First-principles data

compound & space group & case & method & remark & frequency of resonant phonon scattering [THz] \\
\hline
w-aluminum nitride & - & P_Al center, q = -2, with off-site relaxation of the phosphorus atom & PBEsol (partly with r²SCAN force constants) + T-matrix & not checked against measurements; the defect's scattering is probably a little low; a weak resonance can come from the cell's size & 2.7 \\
cubic diamond (carbon) & - & Pd_C center, q = -1, spin state 2S = 3 & HSE06 (partly with r²SCAN force constants) + T-matrix & not checked against measurements; leaves out scattering by the defect's spin or reorientation; from a small supercell, whose images affect the defect strongly & 5.7 \\
3C-SiC & F-43m & Au on C's site, charge +3 & r²SCAN + T-matrix & not checked against measurements; the defect's scattering is probably a little low; a weak resonance can come from the cell's size & 2.5 \\
zinc-blende gallium(III) arsenide & #216 & Be_Ga center, charge state -1 & PBEsol (partly with r²SCAN force constants) + T-matrix & not checked against measurements; the defect's scattering is probably a little low; a weak resonance can come from the cell's size & 3.3 \\
diamond cubic silicon & - & C_Si center, electrically neutral & PBEsol (partly with r²SCAN force constants) + T-matrix & not checked against measurements & 6.5 \\
ZB indium(III) arsenide & - & Al_In center, electrically neutral & HSE06 (partly with r²SCAN force constants) + T-matrix & not checked against measurements & 2.6 \\
zinc-blende GeSi & - & Nb_Si center, modeled as ordered, net defect charge -1 e, N↑ − N↓ = 2 & r²SCAN + T-matrix & not checked against measurements; leaves out scattering by the defect's spin or reorientation; the real, disordered material conducts heat much less well & 2.1 \\
β-silicon nitride & #176 & Fe_Si center, q = -1, spin state 2S = 5 & r²SCAN + T-matrix & not checked against measurements; the defect's scattering is probably a little low; a weak resonance can come from the cell's size; leaves out scattering by the defect's spin or reorientation; this method makes the pure crystal's conductivity far too high & 5.2 \\
zinc-blende AlP & F-43m & Na on Al's site, charge -2 & HSE06 (partly with r²SCAN force constants) + T-matrix & not checked against measurements; the defect's scattering is probably a little low; a weak resonance can come from the cell's size & 2.5 \\
germanium-I & - & Ca_Ge center, charge state -2, Ca relaxed off-center, resembling an interstitial–vacancy pair & r²SCAN + T-matrix & not checked against measurements & 1.5 \\
periclase (magnesia) & - & In_Mg center, charge state +1 & PBEsol (partly with r²SCAN force constants) + T-matrix & not checked against measurements; the defect's scattering is probably a little low; a weak resonance can come from the cell's size & 4.6 \\
wurtzite ZnO & P63mc & Be on Zn's site, neutral & r²SCAN + T-matrix & not checked against measurements & 5.5 \\
zinc-blende AlAs & F-43m & interstitial H, charge -1 & HSE06 (partly with r²SCAN force constants) + T-matrix & not checked against measurements; the defect's scattering is probably a little low; a weak resonance can come from the cell's size & 2.0 \\
c-boron nitride & - & W_B center, zero net charge, N↑ − N↓ = 1 & PBEsol (partly with r²SCAN force constants) + T-matrix & not checked against measurements; leaves out scattering by the defect's spin or reorientation; from a small supercell, whose images affect the defect strongly; the force constants are rough; sensitive to a small gap between the defect's levels & 3.5 \\
zinc-blende indium(III) phosphide & #216 & Mg_In center, charge state -1 & r²SCAN + T-matrix & not checked against measurements; the defect's scattering is probably a little low; a weak resonance can come from the cell's size; the change in the bonds probably reaches beyond the atoms calculated & 3.0 \\
c-boron phosphide & - & Sn_B center, charge state +1 & HSE06 (partly with r²SCAN force constants) + T-matrix & not checked against measurements; from a small supercell, whose images affect the defect strongly & 3.7 \\
α-gallium(III) nitride & - & Sr_Ga center, charge state -1 & PBEsol (partly with r²SCAN force constants) + T-matrix & not checked against measurements; the defect's scattering is probably a little low; a weak resonance can come from the cell's size; from a small supercell, whose images affect the defect strongly & 2.6 \\